Formula & Space group & System & Theory & Remark & Result & measured \\
\hline
CaBiPO6 & P312 & - & AM05 & - & direction-averaged optical dielectric constant 4.363; polarization-averaged long-wavelength refractive index 2.089; optical birefringence (extraordinary minus ordinary) -0.438 & - \\
orthorhombic ordered Cs0.25K0.25Li0.5Cl & #65 & - & HLE16 & - & direction-averaged optical dielectric constant 2.052; polarization-averaged long-wavelength refractive index 1.433 & - \\
trigonal AgC2N3 & P3121 & +2.25% shear strain between [0001] and [11-20] & DFT (PBEsol) & - & direction-averaged optical dielectric constant 4.024; polarization-averaged long-wavelength refractive index 2.006 & - \\
orthorhombic CsI3Pb & #63 & - & SG4 & doubtful & direction-averaged optical dielectric constant 4.949; polarization-averaged long-wavelength refractive index 2.225 & CsI3Pb (phase not stated): refractive index 2.46 (at 435 nm) \\
monoclinic BiLaNa2S2Se2 & #10 & - & r2SCAN meta-GGA & - & direction-averaged optical dielectric constant 6.341; polarization-averaged long-wavelength refractive index 2.518 & - \\
monoclinic AcRb2Te4Y & #10 & - & r2SCAN meta-GGA & - & direction-averaged optical dielectric constant 5.357; polarization-averaged long-wavelength refractive index 2.314 & - \\
monoclinic ordered LiTa1.5Nb1.5O8 & #5 & - & r2SCAN+D3(BJ) & - & direction-averaged optical dielectric constant 4.978; polarization-averaged long-wavelength refractive index 2.231 & - \\
Cs4AuAgAs2 & C2/m & - & r2SCAN+D3(BJ)-ATM & doubtful & direction-averaged optical dielectric constant 6.391; polarization-averaged long-wavelength refractive index 2.528 & - \\
tetragonal ORb4Se & #123 & - & DFT (PBEsol) & doubtful & direction-averaged optical dielectric constant 3.571; polarization-averaged long-wavelength refractive index 1.890 & - \\
trigonal ordered Ba0.5Sr0.5SeO4 & #164 & - & r2SCAN meta-GGA & - & direction-averaged optical dielectric constant 2.512; polarization-averaged long-wavelength refractive index 1.585; optical birefringence (extraordinary minus ordinary) -0.030 & - \\
orthorhombic CdHg2S6Zn3 & #25 & - & DFT (PBEsol) & doubtful & direction-averaged optical dielectric constant 7.601; directionally averaged lattice thermal conductivity κ_L at 300 K 2.368 W/(m·K); lattice thermal conductivity (κ_xx + κ_yy + κ_zz)/3 at 300 K with one isotope per element 2.429 W/(m·K); polarization-averaged long-wavelength refractive index 2.757 & - \\
monoclinic N4SiSn2 & #11 & - & r2SCAN meta-GGA & - & direction-averaged optical dielectric constant 5.135; polarization-averaged long-wavelength refractive index 2.266 & - \\
monoclinic AuK2LiS2 & #12 & - & DFT (PBEsol) & - & direction-averaged optical dielectric constant 3.740; polarization-averaged long-wavelength refractive index 1.934 & - \\
vacancy-ordered double perovskite Cl6Rb2Sn & - & +2% axial strain along [001] at fixed cross-section & DFT (PBEsol) & - & direction-averaged optical dielectric constant 2.913; polarization-averaged long-wavelength refractive index 1.707; optical birefringence (extraordinary minus ordinary) -0.001 & unstrained Cl6Rb2Sn (Fm-3m): refractive index 1.658 (at 589 nm) \\
monoclinic K2O4PbZn & #10 & - & EV93 & - & direction-averaged optical dielectric constant 3.988; polarization-averaged long-wavelength refractive index 1.997 & - \\
hexagonal In2RbSe4Tl & #187 & (10-10) in-plane biaxial strain of +1% & DFT (PBEsol) & doubtful & direction-averaged optical dielectric constant 9.363; polarization-averaged long-wavelength refractive index 3.060 & - \\